{"compound": "amorphous SiO2 with 4.1 OH per nm²", "system": "butanethiol adsorbed, 1.45 nm² cell, gas at 10 Pa", "method": "transition-state theory on optB88-vdW//r²SCAN+rVV10", "remark": "not checked against measurements; one patch of a glass that a learned potential made; the slab has a lower form", "lg θeq for molecular adsorption at 250 °C, with no reactions considered": -3.2}
{"compound": "gaseous SiCl(NMe2)3", "system": "name: chlorotris(dimethylamino)silane", "method": "ωB97M-V without VV10//ωB97X-D3(BJ)", "magnitude of the dipole moment [D]": 2.23}
{"compound": "amorphous Al2O3 with 7.2 OH per nm²", "system": "reaction [C2H3O2]* + WF6 → F* + [C2H3O2]WF5* at a full inhibitor layer of acetic acid (bound by AcOH + OH* → C2H3O2* + H2O; 5.4 per nm²), less one molecule per cell,, 1.11 nm² cell", "method": "ωB97M-V//r²SCAN+rVV10", "remark": "not checked against measurements; one patch of a glass that a learned potential made; the reference layer relaxed to a lower form; the slab has a lower form", "apparent activation energy relative to the separated reactants [eV]": 0.12, "activation barrier relative to the adsorbed state [eV]": 0.69, "adsorbed-product state energy with respect to the isolated reactants [eV]": -0.06}
{"compound": "fluorinated monoclinic HfO2(-111), with 18.3 F per nm²", "system": "surface Hf atom (bonded to 4 F and 4 O; 2.2 Å below the adsorbate-free surface's top heavy atom; one of 2 alike) beside intact adsorbed pyridine, coverage 0.76 per nm²", "method": "r²SCAN+rVV10", "remark": "the surface is metastable, as it has a lower form; a bond of the surface opens", "min. Hf-F bond distance [angstrom]": 1.89, "longest Hf–F bond length [angstrom]": 2.25, "min. Hf-O bond distance [angstrom]": 2.10, "longest Hf–O bond length [angstrom]": 2.41}
{"compound": "interstitial H near the a-Al2O3/a-In3GaZn2O8 interface", "system": "depth of 0.2 Å in amorphous Al2O3 from interface 2, 1 O neighbor(s) in charge state +1, 1 Ga neighbor(s) in charge state -1", "method": "TASK", "remark": "one site in one model; the H stays a proton, with its electrons on the stack's own atoms; its depth differs with its charge; the same calculation in HSE06 missed its lab check", "effective U for charge state 0 [eV]": -2.73}
{"compound": "dimerized Si(100) (2×1) with a monolayer of H, one on each dimer atom", "system": "C atom (in C5H3F6O2; bonded to 3 F and C; one of 2 alike) of reacted hexafluoroacetylacetone (enol) (turned into C5H3F6O2 (with H from the slab, on Si)), θ = 0.85 nm⁻²", "method": "PBEsol ΔSCF on r²SCAN+rVV10 geometries", "remark": "its lab check passed, but had no case like this; other products may be lower", "BE(C 1s) relative to E_vac of the surface prior to adsorption (single-line experimental calibration) [eV]": 296.78}
{"compound": "adlayer of chlorine atoms on the Si/Ti-terminated (131) facet of TiSi2 in the C54 structure (unit cell with a < b < c)", "system": "lateral cell area: 1.11 nm²", "method": "r²SCAN+rVV10//rev-vdW-DF2", "remark": "not checked against measurements; the surface itself rearranges", "mean energy of formation per adsorbate from Cl2(g) at 6.3 per nm² [eV]": -2.52, "mean energy of formation per adsorbate from Cl2(g) at 7.2 per nm² [eV]": -2.41, "mean energy of formation per adsorbate from Cl2(g) at 10.9 per nm² [eV]": -1.97}
{"compound": "AlCl3 adsorbed on 4H-SiC(000-1), with one H on each top C atom", "system": "coverage 1.02 per nm², intact", "method": "CCSD(T)-corrected RPA+rSE//r²SCAN+rVV10", "remark": "not checked against measurements; the cluster correction is less sure than usual; counts from the monomer, though the vapour can be largely dimers", "energy of adsorption, negative when adsorption is favorable [eV]": -0.39}
{"compound": "CHCHO* → HCO* + CH* on Ir(211)", "method": "optB88-vdW//rev-vdW-DF2", "remark": "not checked against measurements", "ΔEr (each adsorbed species calculated separately) [eV]": -0.38}
{"compound": "non-polar orthorhombic (Pbcn) Hf0.5Zr0.5O2 with S on 3.12% of the anion sites", "system": "zero stress, one Hf16Zr16O62S2 special quasirandom structure (SQS)", "method": "GGA-PBEsol", "remark": "not checked against measurements", "min(apc, bpc, cpc) [angstrom]": 4.990, "intermediate pseudocubic lattice parameter [angstrom]": 5.219, "longest edge of the pseudocubic cell [angstrom]": 5.700}
{"compound": "aqueous [TiO(C2H4O2)(H2O)4]²⁺ ion", "system": "distorted octahedral, singlet, ligand bound by 1 carboxyl O, protonated at carboxyl O; ligand, in any protonation state: acetate", "method": "ωB97M-V/SMD//B3LYP-D4 with no outer waters", "Wiberg bond index between Ti and the carboxyl O of the ligand": 0.15, "Ti–oxo bond order (Wiberg)": 2.12, "smallest WBI between Ti and a coordinated water molecule": 0.34, "maximum titanium–water bond order (Wiberg)": 0.43}
{"compound": "SiH3(NMe2) adsorbed on bare β-Si3N4(0001)", "system": "coverage 0.67 per nm², reacted: split into SiC2H8N (on N and Si) and H (on Si), 1 Si-H bond opened", "method": "rev-vdW-DF2//r²SCAN+rVV10", "remark": "not checked against measurements; the surface is metastable, as it has a lower form; other products may be lower", "E_ads for reactive adsorption from the gas phase (negative if exothermic) [eV]": -5.23}